Calculated properties

formula; system; functional; remark; Zn 2p3/2 CLS relative to Zn with 2 C neighbors in gaseous Zn(C2H5)2 [eV]
hydroxylated wurtzite ZnO(0001), with 5.6 bridging OH per nm²; "Zn atom (in C2H5Zn; bonded to C, and to 2 O of the surface) of reacted ZnEt2 (split into C2H5Zn (on O) and C2H5 (on Zn)), coverage 0.92 per nm²"; PBEsol ΔSCF on r2SCAN+rVV10 geometries; "not checked against measurements; the slab has an unscreened polarization field; other products may be lower"; -3.56